Crystal, Space group, Case, Theory, Remark, Result
α-bismuth, -, "Sr_Bi center, 1-in-32 replacement", HSE06, -, DOS near EF (about ±0.4 eV) 0.228 states/eV per atom
TiRh₆Al₅, Cmmm, "(010) slab, 12.6 Å thick", mBEEF, -, DOS near EF (about ±0.2 eV) 0.381 states/eV per atom
K₂NiF₄ (potassium tetrafluoronickelate), I4/mmm, "(001) slab, 13.0 Å thick", r²SCAN+rVV10, not the ground state, IP 4.32 eV
KBiSSe, R3m, "neutral V_Se center, calculated in a cell of 28 atoms", HSE12, -, calculated maximum gap around the Fermi energy 1.805 eV; calculated highest occupied to lowest unoccupied eigenvalue gap 1.805 eV
TaWMo2N4, C2, "neutral W-on-Mo antisite (site 1 of 2), 24-atom cell", r²SCAN, -, average outward breathing displacement of the defect's nearest neighbours -0.030 angstrom; largest atomic shift in the host crystal 0.035 angstrom
TaRu₂Pt, P4/mmm, "neutral Ta_Pt center, relative to the pure elements, supercell of 32 atoms", PBEsol, -, defect formation energy 1.57 eV
Mg₄ZrAg₅, P4/mmm, "(110) slab, 9.0 Å thick", PBEsol, -, work function φ 4.00 eV
MgTaOs₂, P4/mmm, -, MS0, -, cell volume per atom 15.2 Å^3/atom
FeCo₅, P3̄m1, "(101̄0) slab, 13.6 Å thick", EAM (force field), "doubtful: the cells may differ in a second way, such as a distortion that only some of them made, so their differences needn't come from the stated change", surface energy per unit area 2.17 J/m^2
Ta₃WMo, C2/m, "(100) slab, 13.1 Å thick", PBEsol, -, work function φ 4.03 eV
KCaBrI₂, P2₁/m, "(100) slab, 17.5 Å thick", HISS+SOC, -, calculated band-gap energy 5.24 eV
YScAlInN₄, P2/m, "neutral Y_Sc center, relative to the pure elements, supercell of 32 atoms", vdW-DF3-opt2, -, defect formation energy 0.84 eV
Ta₂Mo₅, R3̄m, "(101̄1) slab, 7.6 Å thick", r²SCAN, -, surface energy per unit area 3.46 J/m^2
SrMoF₆, I4/m, "(110) slab, 4.3 Å thick", r²SCAN, -, conduction band minimum below the vacuum level 4.23 eV
YInO₃ (yttrium indium oxide), P6₃cm, "P_O center (site 3 of 4), 1-in-18 replacement", LDA, doubtful: it includes the strain energy of another functional's geometry, ΔE_sub 7.77 eV
La₂SnO, -, "(001) slab, ~9 Å thick, indexed on the ordered crystal's axes, outermost La replaced by Lu", r²SCAN, doubtful, work function φ 3.95 eV
SrCaNI, P6̄m2, "neutral V_I center (next to 6 Sr), relative to the pure elements, supercell of 32 atoms", MACE-MPA-0 (machine-learned potential), -, defect formation energy 3.09 eV
α-osmium tetraphosphide, -, "neutral V_P center (next to 2 Os and 2 P), in the phosphorus-rich limit, using a cell of 30 atoms", r²SCAN, -, defect formation energy 3.56 eV
Al4S4TeSe, Cm, -, vdW-DF-cx, doubtful: it includes the strain energy of another functional's geometry, enthalpy of formation -0.97 eV per atom
V6MnIn, Pm-3, -, r²SCAN, -, a-axis lattice constant 4.782 angstrom
AuCu₇Sn₈, P3̄m1, "neutral V_Cu center (site 4 of 4), relative to the pure elements, supercell of 48 atoms", AM05, doubtful: it includes the strain energy of another functional's geometry, defect formation energy 0.61 eV
CdSnBi₂, I4̄2d, -, PET-MAD-S 1.6 (machine-learned potential), -, enthalpy of formation 0.04 eV per atom
Zn4S3Te, Amm2, "Bi substituting for Te, 1 in 4", PBEsol, doubtful, ΔE_sub 2.03 eV
Hf₄GeC₂P, P6̄m2, -, PBEsol, -, DOS near EF (about ±0.2 eV) 0.322 states/eV per atom; Voigt–Reuss–Hill shear modulus 116.8 GPa; polycrystalline Young's modulus (Hill) 287.0 GPa; elastic stiffness c11 307.0 GPa; elastic stiffness c12 89.22 GPa; elastic stiffness c13 119.4 GPa
Pb₆S₅Te, C2/m, "(100) slab, 10.4 Å thick", PBEsol, -, IP 4.10 eV
AuAsTe, P2₁/c, -, PET-MAD-S 1.6 (machine-learned potential), -, cell volume per atom 27.0 Å^3/atom
ordered Sn₀.₃₁₂₅Ge₀.₃₇₅Si₀.₃₁₂₅, P1, "Al_Ge center (site 5 of 6), 1-in-12 replacement", HSE06, -, ΔE_sub 0.20 eV
Pd₂Au₂Ag₃, C2/m, "(110) slab, 7.3 Å thick", SCAN+rVV10, -, work function φ 5.02 eV
Rh₂ZnIn₅, P4₂/m, "neutral V_In center (2-fold site), relative to the pure elements, supercell of 32 atoms", PET-OMAD-S (machine-learned potential), -, defect formation energy 1.32 eV
HfPtNiZn, F4̄3m, -, TM, doubtful: it includes the strain energy of another functional's geometry, enthalpy of formation -0.63 eV per atom
Cu₂InAlS₄, I4̄2m, "(100) slab, 5.4 Å thick", WC, -, conduction band minimum below the vacuum level 3.64 eV
Mg₂ZnO₃, Cmmm, "neutral V_Mg center (site 3 of 3), calculated in a cell of 48 atoms", DD-RSH-CAM, -, calculated highest occupied to lowest unoccupied eigenvalue gap 0.000 eV; largest local spin magnetic moment μ_spin 0.496 μB